W2ZrNbC4 (space group Imma) (Imma order with 62% unlike pairs) was studied in MACE-MPA-0 (machine-learned potential), where its polycrystalline shear wave velocity equals 3.961 km s⁻¹ and its θD from elastic constants equals 586.9 K.
Within DFT-r2SCAN, PtRu3 (space group Imm2) (on the lattice of Ru3Ni) is found to have a polycrystalline shear wave velocity of 3.514 km s⁻¹ and a θD from elastic constants of 499.9 K.
Within DFT-r2SCAN, Pb2Co2Ir2ZrHf (space group P-4m2) (remark: doubtful: it relaxed to a cell whose proportions differ from the given one's by over 8%) is found to have a polycrystalline shear wave velocity of 1.905 km s⁻¹ and a θD from elastic constants of 247.2 K.
Fe2NbMn3 (space group P4/mmm) was studied in DFT-PBEsol, where its polycrystalline shear wave velocity equals 3.049 km s⁻¹ and its θD from elastic constants equals 447.3 K.
PtBaP6 (space group C2/m) was studied in DFT-r2SCAN, where its polycrystalline shear wave velocity equals 2.492 km s⁻¹ and its θD from elastic constants equals 291.0 K.
Within DFT-PBEsol, ZnCd3S2Te2 (space group Pmm2) is found to have a polycrystalline shear wave velocity of 1.782 km s⁻¹ and a θD from elastic constants of 197.3 K.
Within MACE-MPA-0 (machine-learned potential), Al4NiPtCu2 (space group Fmm2) is found to have a polycrystalline shear wave velocity of 2.212 km s⁻¹ and a θD from elastic constants of 314.9 K.
Within DFT-PBEsol, Al6Ga2Fe (space group P-62m) is found to have a polycrystalline shear wave velocity of 3.325 km s⁻¹ and a θD from elastic constants of 443.2 K.
Y2SrTe4 (space group P2/m) was studied in DFT-r2SCAN, where its polycrystalline shear wave velocity equals 2.069 km s⁻¹ and its θD from elastic constants equals 204.6 K.
Within MACE-MPA-0 (machine-learned potential), Pd2AuCuSn4 (space group P312) is found to have a polycrystalline shear wave velocity of 1.516 km s⁻¹ and a θD from elastic constants of 184.0 K.
AgYS2 (space group C2/m) was studied in DFT-PBEsol, where its polycrystalline shear wave velocity equals 2.150 km s⁻¹ and its θD from elastic constants equals 255.2 K.
CdSr2BaTe4 (space group P2/m) was studied in DFT-PBEsol, where its polycrystalline shear wave velocity equals 1.670 km s⁻¹ and its θD from elastic constants equals 169.0 K.
B3AlAs4 (space group Amm2) was studied in DFT-r2SCAN, where its polycrystalline shear wave velocity equals 4.339 km s⁻¹ and its θD from elastic constants equals 564.8 K.
AlCu2BS4 (space group P1) was studied in SevenNet-0 (machine-learned potential), where its polycrystalline shear wave velocity equals 2.951 km s⁻¹ and its θD from elastic constants equals 388.3 K.
Experiment gives NbC (NaCl type, Fm-3m) a Debye temperature of 761 K (calorimetric). NbC (space group P6_3/mmc) was studied in DFT-HSE06, where its polycrystalline shear wave velocity equals 4.474 km s⁻¹ and its θD from elastic constants equals 668.1 K.
Within DFT-PBEsol, Cd5MgSSe5 (space group P3m1) is found to have a polycrystalline shear wave velocity of 1.710 km s⁻¹ and a θD from elastic constants of 190.7 K.
ZrLi3NaSe2S2 (space group Cmm2) was studied in DFT-PBEsol, where its polycrystalline shear wave velocity equals 1.744 km s⁻¹ and its θD from elastic constants equals 197.6 K.
Within DFT-PBEsol, Pd9MnV2 (space group P4/mmm) (on the lattice of Nb2MnPd9) is found to have a polycrystalline shear wave velocity of 2.724 km s⁻¹ and a θD from elastic constants of 368.3 K.
Within PET-OMat-S (machine-learned potential), Ga2MgTe4 (space group Ama2) is found to have a polycrystalline shear wave velocity of 1.702 km s⁻¹ and a θD from elastic constants of 174.5 K.
GaLi2Ca (space group Fm-3m) was studied in DFT-HSE06, where its polycrystalline shear wave velocity equals 2.328 km s⁻¹ and its θD from elastic constants equals 284.7 K.
Within PET-OMAD-S (machine-learned potential), Cu4Ti3SiGe (space group P-62m) is found to have a polycrystalline shear wave velocity of 3.235 km s⁻¹ and a θD from elastic constants of 450.8 K.
Within DFT-HSE06, In3Cr4Hf (space group P4/mmm) (remark: doubtful: it relaxed to a cell whose proportions differ from the given one's by over 8%) is found to have a polycrystalline shear wave velocity of 1.918 km s⁻¹ and a θD from elastic constants of 238.2 K.
Within PET-OMat-S (machine-learned potential), Al2CoPt2MnTi2 (space group C2) (remark: not the ground state) is found to have a polycrystalline shear wave velocity of 2.759 km s⁻¹ and a θD from elastic constants of 382.0 K.
ZrMgNa2SeS3 (space group P1) was studied in PET-OMAD-S (machine-learned potential), where its polycrystalline shear wave velocity equals 2.943 km s⁻¹ and its θD from elastic constants equals 355.4 K.
KCsS (space group Pnma) was studied in DFT-PBEsol, where its polycrystalline shear wave velocity equals 1.702 km s⁻¹ and its θD from elastic constants equals 175.1 K.
Within SevenNet-0 (machine-learned potential), In2AgAu9 (space group I4/mmm) (I4/mmm order with 67% unlike pairs) is found to have a polycrystalline shear wave velocity of 0.490 km s⁻¹ and a θD from elastic constants of 62.86 K.
Co5Ru4 (space group I4/mmm) was studied in DFT-PBEsol, where its polycrystalline shear wave velocity equals 3.998 km s⁻¹ and its θD from elastic constants equals 584.5 K.
Within DFT-PBEsol, CsKLiSb (space group P21/m) is found to have a polycrystalline shear wave velocity of 1.474 km s⁻¹ and a θD from elastic constants of 146.0 K.
HfGeSi4N8 (space group Pm) was studied in GFN1-xTB (tight binding), where its polycrystalline shear wave velocity equals 2.628 km s⁻¹ and its θD from elastic constants equals 383.8 K.
Mn6Te5S (space group R32) was studied in DFT-PBEsol (remark: not the ground state), where its polycrystalline shear wave velocity equals 2.030 km s⁻¹ and its θD from elastic constants equals 247.9 K.
FeBiO4 (space group I41/a) was studied in DFT-PBEsol, where its polycrystalline shear wave velocity equals 2.173 km s⁻¹ and its θD from elastic constants equals 315.8 K.
Within PET-OMAD-S (machine-learned potential), ZrAuIn (space group P-43m) is found to have a polycrystalline shear wave velocity of 1.517 km s⁻¹ and a θD from elastic constants of 179.6 K.